DFT results

Calculations on a hafnium–oxygen defect pair (Hf_In–O_i) in ZnGaInO4 [#10] (Ga and Zn ordered in rows, charge +2, spin 1/2, on the In site with 6 O at a mean 2.19 Å, about Cs symmetry, nucleus: Ga with 5 O at 1.86 to 2.22 Å, 2.22 Å from the atom with the most spin) with DD-PBE0 on HSE06 geometries (remark: the isotropic part lacks core polarization) yield an isotropic ⁶⁹Ga hyperfine coupling a of 1.23 MHz and an axial ⁶⁹Ga hyperfine coupling b (A∥ = a + 2b) of 0.49 MHz.